Calculated properties

NaLiPdSe<sub>2</sub> (#36); DFT (r2SCAN); nearest-neighbour Pd–Se distance: 2.48 Å; nearest-neighbour Li–Se distance: 2.66 Å; nearest-neighbour Na–Se distance: 2.99 Å
PSeS<sub>3</sub> (#14); r2SCAN+rVV10; nearest-neighbour P–S distance: 1.93 Å; nearest-neighbour Se–S distance: 2.19 Å